First-principles data

| Compound | Symmetry | Functional | Surface energy σ [J/m^2] |
|---|---|---|---|
| (01-11) V2Mn3Ga surface | P-3m1 | DFT (r2SCAN) | 1.89 |